r²SCAN-D4/SMD//B3LYP-D4 predicts that water attack on the Si-O bond of SiF₂-O in the SiF₂O(SiH₂O) ring (cluster model for strained SiO₂), aided by H₃PO₄, in aqueous solution (associative pathway, 3 additional explicit waters, etchant concentration 1 mol/L) (remark: this method missed its lab check; in ωB97M-V/SMD it lies below a neighboring minimum, so is no barrier from that side) has a Gibbs energy of the second transition state relative to the separated reactants (Si-O breaks and 2 H transfers, 25 °C) of -43.4 kJ/mol. DLPNO-CCSD(T)/CBS//B3LYP-D4 plus ωB97M-V/SMD solvation gives HF₂⁻ attack on a SiH₂(OH)-SnH₃ cluster representing SiGeSn with Si–Sn bond rupture in aqueous medium (associative pathway, 3 additional explicit waters, etchant concentration 1 mol/L) (remark: this method missed its lab check; in ωB97M-V/SMD it lies below a neighboring minimum, so is no barrier from that side) a Gibbs energy of the second transition state relative to the separated reactants (Si-Sn breaks, 25 °C) of 26.5 kJ/mol and a Gibbs energy of the fourth transition state relative to the separated reactants (H transfer, 25 °C) of -6.2 kJ/mol. PBE0-D3(BJ)/SMD//B3LYP-D4 predicts that the wet-etch step in which H₃PO₄ in water breaks the Ge-O bond of the GeO cluster model Ge(OH)-OGeOH (associative pathway, 3 additional explicit waters, etchant concentration 1 mol/L) (remark: this method missed its lab check; in ωB97M-V/SMD it lies below a neighboring minimum, so is no barrier from that side) has a Gibbs energy of the second transition state relative to the separated reactants (H transfer, 25 °C) of -27.2 kJ/mol. ωB97M-V/C-PCM//B3LYP-D4 gives Si–Br bond cleavage by F⁻ in SiH(SiH₃)₂–Br (a cluster model of halogen-etched silicon) in aqueous solution (associative pathway, 3 additional explicit waters, etchant concentration 1 mol/L) (remark: this method missed its lab check; no saddle was found, so a constrained structure stands in for it) a Gibbs energy of the second transition state relative to the separated reactants (Si-Br breaks, 25 °C) of -55.9 kJ/mol. r²SCAN-D4/SMD//B3LYP-D4 gives the aqueous cleavage of the Si-Ge bond of SiH2(OH)-GeH3 (a cluster model of SiGe) by water (helped by H3PO4) (3 further explicit waters, etchant at 1 mol/L, direct path with no adduct) (remark: this method missed its lab check; in ωB97M-V/SMD it lies below a neighboring minimum, so is no barrier from that side) a Gibbs energy of the second transition state relative to the separated reactants (H transfer, 25 °C) of 53.0 kJ/mol. ωB97M-V/SMD//B3LYP-D4 gives the aqueous Si(OH)₃-F + H2O reaction (Si-F cleavage) (neat H₂O, associative path, 4 added explicit H₂O) (remark: this method missed its lab check; in ωB97M-V/SMD it lies below a neighboring minimum, so is no barrier from that side) a Gibbs energy of the second transition state relative to the separated reactants (H transfer, 25 °C) of 40.8 kJ/mol. r²SCAN-D4/SMD//B3LYP-D4 predicts that the aqueous cleavage of the Si-Ge bond of SiH2-Ge on an edge of a ten-atom cage cut from silicon and capped with H, as on a (100) face, with Si elsewhere (a cluster model of SiGe) by F⁻ (associative pathway, 3 additional explicit waters, etchant concentration 1 mol/L) (remark: this method missed its lab check; no saddle was found, so a constrained structure stands in for it) has a Gibbs energy of the second transition state relative to the separated reactants (Si-Ge breaks, 25 °C) of 65.5 kJ/mol. r²SCAN-D4/SMD//B3LYP-D4 predicts that F⁻-induced Ge–O bond scission in the SiGe model cluster GeH(SiH₃)₂-OH in water (associative pathway, 3 additional explicit waters, etchant concentration 1 mol/L) (remark: this method missed its lab check; in ωB97M-V/SMD it lies below a neighboring minimum, so is no barrier from that side) has a Gibbs energy of the second transition state relative to the separated reactants (Ge-O breaks and 2 H transfers, 25 °C) of 74.5 kJ/mol. LC-ωPBE-D3(BJ)/SMD//B3LYP-D4 predicts that Si-F bond breaking on halogen-etched silicon with H2O as the attacking species (Si(SiH₃)₃-F cluster, aq.) (neat H₂O, associative path, 6 added explicit H₂O) (remark: this method missed its lab check; no saddle was found, so a constrained structure stands in for it) has a Gibbs energy of the second transition state relative to the separated reactants (Si-F breaks, 25 °C) of 58.0 kJ/mol. r²SCAN-D4/SMD//B3LYP-D4 gives HF/H₃O⁺-mediated Hf–O bond cleavage in Hf(OH)₃–OY(OH)₂(H₂O) in water, a cluster model of doped or mixed HfO₂ (microsolvated by 3 additional H2O, c(preassociated etchant) = 1 mol/L, entering ligand first adds to the metal center) (remark: this method missed its lab check; in ωB97M-V/SMD it lies below a neighboring minimum, so is no barrier from that side; includes the metal's uptake of water; the metal may hold too few waters; forms with a further bridge, which can be much lower, were left out) a Gibbs energy of the second transition state relative to the separated reactants (H transfer, 25 °C) of -185.2 kJ/mol and a Gibbs energy of the third transition state relative to the separated reactants (Hf-O breaks, 25 °C) of -183.1 kJ/mol. ωB97M-V/C-PCM//B3LYP-D4 predicts that the aqueous cleavage of the Si-As bond of SiH2(OH)-AsH2 (a cluster model of arsenic-doped silicon) by acid hydrolysis with H3O⁺ (associative pathway, 3 additional explicit waters, etchant concentration 1 mol/L) (remark: this method missed its lab check; no saddle was found, so a constrained structure stands in for it; in ωB97M-V/SMD it lies below a neighboring minimum, so is no barrier from that side; probably too high, as the hydronium must stay beside the bond) has a Gibbs energy of the second transition state relative to the separated reactants (Si-O forms, 25 °C) of 79.1 kJ/mol. ωB97M-V/C-PCM//B3LYP-D4 gives the aqueous cleavage of the Sn-O bond of Sn(OH)-OSnOH (a cluster model of SnO) by HCl (3 further explicit waters, etchant at 1 mol/L, its parts already together, a path on which the metal first binds the new group) (remark: this method missed its lab check; no saddle was found, so a constrained structure stands in for it; includes the metal's uptake of water; the metal may hold too few waters; forms with a further bridge, which can be much lower, were left out) a Gibbs energy of the second transition state relative to the separated reactants (Sn-O breaks, 25 °C) of -124.5 kJ/mol. r²SCAN-D4/SMD//B3LYP-D4 predicts that the aqueous cleavage of the In-P bond of In(OH)2(H2O)-PH2 (a cluster model of InP) by water (4 further explicit waters, in pure water, hydrolysis) (remark: this method missed its lab check; in ωB97M-V/SMD it lies below a neighboring minimum, so is no barrier from that side; includes the metal's uptake of water; the metal may hold too few waters) has a Gibbs energy of the second transition state relative to the separated reactants (In-P breaks, 25 °C) of 16.4 kJ/mol. PBE0-D3(BJ)/SMD//B3LYP-D4 gives the silicon nitride wet-etch step in which aqueous H₃O⁺ breaks the Si-N bond of the model cluster Si(OH)₃-NHSiH₃ by acid hydrolysis (associative pathway, 4 additional explicit waters, etchant concentration 1 mol/L) (remark: this method missed its lab check; in ωB97M-V/SMD it lies below a neighboring minimum, so is no barrier from that side) a Gibbs energy of the second transition state relative to the separated reactants (H transfer, 25 °C) of 21.6 kJ/mol. r²SCAN-D4/SMD//B3LYP-D4 gives acid hydrolysis of the B-O bond in B(OH)₂-OSi(OH)₃ (a borosilicate glass cluster model) with H₃O⁺ in aqueous solution (associative pathway, 2 additional explicit waters, etchant concentration 1 mol/L) (remark: this method missed its lab check; in ωB97M-V/SMD it lies below a neighboring minimum, so is no barrier from that side; a structure keeps a stray imaginary mode; probably too high, as the hydronium must stay beside the bond) a Gibbs energy of the second transition state relative to the separated reactants (H transfer, 25 °C) of 56.2 kJ/mol. LC-ωPBE-D3(BJ)/SMD//B3LYP-D4 gives the reaction Si(CH₃)(OH)₂-NHSiH₃ + HF + HCl (aq, Si-N cleavage, SiCN cluster model) (3 extra explicit H2O, [preassociated etchant] = 1 M, associative mechanism) (remark: this method missed its lab check; in ωB97M-V/SMD it lies below a neighboring minimum, so is no barrier from that side) a Gibbs energy of the second transition state relative to the separated reactants (Si-N breaks, 25 °C) of -3.1 kJ/mol.